We ran rev-vdW-DF2//r²SCAN+rVV10 on the reaction O-H* + Ru(EtCp)(NC4H4) → O-Ru(EtCp)* + pyrrole (Ru(EtCp)(NC4H4) = (ethylcyclopentadienyl)(pyrrolyl)ruthenium) on hydroxylated monoclinic ZrO2(-111) facet bearing 4.5 bridging OH groups per square nanometer (simulation cell cross-section 1.33 nm²) (remark: not checked against measurements) and found that its reaction energy from the separated reactants to the adsorbed products is -0.85 eV, its reaction energy from the separated reactants to the separated products is 0.12 eV, its ΔE, separated reactants → separated products, annealed surface is 0.01 eV and its ΔE_des (gaseous product) is 0.97 eV.

We ran HSE06-D3(BJ)//r²SCAN+rVV10 on the reaction ZrCp(NMe2)3 → Zr(C5H5)(NMe2)2* + NMe2* (ZrCp(NMe2)3 = (cyclopentadienyl)tris(dimethylamido)zirconium) on a-HfO2 with an OH site density of 6.7 sites/nm² (simulation cell cross-section 1.19 nm²) (remark: not checked against measurements; one patch of a glass that a learned potential made) and found that its reaction energy from the separated reactants to the adsorbed products is -0.62 eV.

We ran HSE06-D3(BJ)//r²SCAN+rVV10 on the reaction Ru(cymene)(chd) → Ru(cymene)* + chd (with further changes of bonds; Ru(cymene)(chd) = (1,3-cyclohexadiene)(p-cymene)ruthenium) on a-SiO2 with an OH site density of 4.1 sites/nm² (simulation cell cross-section 1.45 nm²) (remark: not checked against measurements; one patch of a glass that a learned potential made; other bonds change too; the slab has a lower form) and found that its reaction energy from the separated reactants to the separated products is 0.97 eV.

When the reaction AlH2(Me-amd)* → AlH2* + Me-amd* on Al/Rh-terminated RhAl(110) (Me-amd: N,N'-dimethylacetamidinate) is calculated with r²SCAN+rVV10//rev-vdW-DF2 (remark: this method puts whole depositions too far uphill), the ΔEr (each adsorbed species calculated separately) is 1.09 eV.

We ran RPBE//r²SCAN+rVV10 on the reaction SiCl2(g) → SiCl2* (addition to dangling bonds; the Si atom bridges the two sites) at the two atoms of the upper terrace's last dimer (bare Si and bare Si) on otherwise H-terminated Si(001)-(2×1) with rebonded SB steps (periodic surface cell, 4.73 nm²) (remark: not checked against measurements) and found that its reaction energy ΔE, separated reactants → product is -2.03 eV.

When the H-transfer step from adsorbed PH3 to the Rh(211) surface, PH3* → PH2* + H* is calculated with RPBE//rev-vdW-DF2 (remark: not checked against measurements), the ΔEr (each adsorbed species calculated separately) is -0.90 eV.

When the loss of fluorine from Al(N(CH3)2)3F* to form Al(N(CH3)2)3* and F* on aluminum-terminated RuAl(100) is calculated with r²SCAN+rVV10//rev-vdW-DF2 (remark: this method puts whole depositions too far uphill), the ΔEr (each adsorbed species calculated separately) is 0.34 eV.

We ran rev-vdW-DF2 on the reaction Ru(chd)(CO)3* → Ru(CO)3* + chd* on Ru(10-15) (chd: 1,3-cyclohexadiene) (remark: this method puts whole depositions too far uphill) and found that its ΔEr (each adsorbed species calculated separately) is -1.66 eV.

We ran RPBE//rev-vdW-DF2 on the formation of Mo(N(CH3)2)* and (CH3)3CN* from the adsorbed Mo((CH3)3CN)(N(CH3)2) complex on Mo(321) (remark: this method puts whole depositions too far uphill; a ligand is bound by another atom than usual) and found that its ΔEr (each adsorbed species calculated separately) is -0.18 eV.

When the reaction SiMe3(NMe2) → SiMe3* + NMe2* (SiMe3(NMe2) = (dimethylamino)trimethylsilane) on a-MoO3 with 4.1 OH/nm² (Mo native oxide model) (simulation cell cross-section 1.46 nm²) is calculated with optB88-vdW//r²SCAN+rVV10 (remark: not checked against measurements; one patch of a glass that a learned potential made), the reaction energy from the separated reactants to the adsorbed products is -1.44 eV.

We ran r²SCAN+rVV10 on the reaction MoCl5 → MoCl4* + Cl* at a full inhibitor layer of methanethiol (bound by MeSH + OH* → CH3S* + H2O; 4.5 per nm²) on a-Al2O3 with an OH site density of 7.2 sites/nm² (simulation cell cross-section 1.11 nm²) (remark: not checked against measurements; in the adsorbed product the ligand only bridges to the surface; one patch of a glass that a learned potential made; the slab has a lower form) and found that its reaction energy from the separated reactants to the adsorbed products is 0.31 eV.

We ran rev-vdW-DF2 on the dissociation of adsorbed NH3 into adsorbed NH2 and adsorbed H on the Si-terminated (021) surface of C49-TiSi2 (indexed with a < c < b) (remark: not checked against measurements) and found that its ΔEr (each adsorbed species calculated separately) is -1.04 eV.

We ran rev-vdW-DF2 on the reaction CH3O* → CH3* + O* on Si-terminated ZrSi2(021) (axes c < a < b) (remark: not checked against measurements) and found that its ΔEr (each adsorbed species calculated separately) is -1.37 eV.

We ran optB88-vdW//rev-vdW-DF2 on the reaction CCN* → CN* + C* on Si-terminated CoSi2(111) (remark: not checked against measurements; the surface itself rearranges) and found that its ΔEr (each adsorbed species calculated separately) is 0.80 eV.

When the reaction Si-F + H2O → Si-OH + HF of one molecule with one Si-F bond in FSG (SiOF) with 7 at.% F (modeled as Si36F8O68) (one 1.58 Å bond taken as typical, bond lengths at the attacked Si: 1.58 Å to F and 1.60, 1.60, 1.63 Å to O, outgoing F attached to 1 Si) is calculated with r²SCAN on r²SCAN+rVV10 geometries (remark: the same calculation in r2SCAN+rVV10 missed its lab check on reaction energies; the glass is a bond-switching model), the reaction energy ΔE (from the isolated molecule and bare glass, byproduct released as gas, negative if favorable) is 0.35 eV.

When the reaction SiHN(CH3)2* → N(CH3)2* + SiH* on Si-terminated IrSi(011) (axes b < a < c) is calculated with rev-vdW-DF2 (remark: not checked against measurements), the ΔEr (each adsorbed species calculated separately) is 0.67 eV.